Simulation summary

At the HSE12s level, a (100)-oriented surface of TaW₅ in C2/m (4.8 Å thick film) shows a WF of 3.98 eV. According to PET-OMat-S (machine-learned potential), Gd₂Co₂BC₃ in P1 has a G_Hill of 70.30 GPa, a VRH-averaged elastic modulus E of 182.6 GPa, a highest Γ-point phonon frequency of the simulation cell of 1257 cm-1, a mixing enthalpy with respect to Cc GdCoC₂ and Cc GdCoB₂ of -16.03 meV per atom, a Poisson's ratio (Voigt–Reuss–Hill average) of 0.298 and a speed of sound (longitudinal, polycrystalline) of 5.611 km/s. According to PBEsol, a (0001)-oriented surface of ilmenite-type NaMnCl₃ (12.3 Å thick film) has an EA of 4.30 eV. At the mBEEF level, the (100) surface of SiSn in Pnnm (12.0 Å film, hydrogen-capped) (remark: doubtful: it includes the strain energy of another functional's geometry) shows a surface energy referenced to the bulk and molecular H₂ of 0.503 J m⁻². At the r²SCAN level, NaLi3Be4Sb4 in I4mm shows an average volume per atom of 19.1 Å³/atom. According to HSE06, FeCoZn in I4mm has a theoretical VBM–CBM gap of 0.00 eV. At the HSE06 level, a neutral vacant Mg site (next to 2 Au, 5 La, 4 Mg and 1 Pd) in Mg₄La₂PdAu in Amm2 (32-atom simulation cell) shows a near-Fermi-level density of states (DOS, window half-width ≈ 0.4 eV) of 0.511 states/eV per atom. According to r2SCAN+rVV10, substitutional Cl on the F site (site 3 of 4) in CrF₅ in Pbcm (site fraction 1/20) has a length of lattice vector a of 8.519 angstrom, a b-axis lattice constant of 7.024 angstrom, a cell length c of 5.518 angstrom, an average distance from the dopant site to its nearest neighbor of 2.117 angstrom and a relative change in volume per atom of 6.980 %. According to LAK, MgMo₂Si₂ in P4/mbm has a near-Fermi-level density of states (DOS, window half-width ≈ 0.4 eV) of 0.145 states/eV per atom. At the PBEsol level, a neutral Nb vacancy in BaSnNb2O8 in P-1 (36-atom cell, from the pure elements) shows a defect formation energy of 12.18 eV. At the PBEsol level, the (010) surface of Cd2HgTe3 in Imm2 (6.9 Å film) shows a surface energy σ of 0.29 J m⁻². At the r²SCAN level, Al substituting for In in Ag2In2S3Se in C2 (1 in 12) shows a length of lattice vector a of 12.81 angstrom, a b-axis lattice constant of 5.902 angstrom, a cell length c of 5.983 angstrom, a mean dopant-site bond length (CN = 4) of 2.306 angstrom and a relative change in volume per atom of -1.217 %. According to r2SCAN+rVV10, substitutional Sb on the Se site (site 1 of 5) in ordered GeS₀.₁₂₅Se₀.₈₇₅ in Cm (site fraction 1/14) has a substitutional energy of 1.70 eV. At the SevenNet-l3i5+D3(BJ) (machine-learned potential) level, Li2HOCl in P4mm shows a lowest optical phonon frequency at Γ (imaginary shown as negative) of 178.5 cm-1. According to r²SCAN, substitutional Sb on the Sn site (site 2 of 2) in a sheet of HfSn₂PtSe₈ (site fraction 1/6) has a theoretical width of the largest electronic gap close to EF of 0.495 eV and a theoretical ε(lowest unoccupied) − ε(highest occupied) of 0.000 eV. According to r²SCAN, Fe₂Ga₃ in P3̄m1 has a magnetization M of 0.90 μB/atom.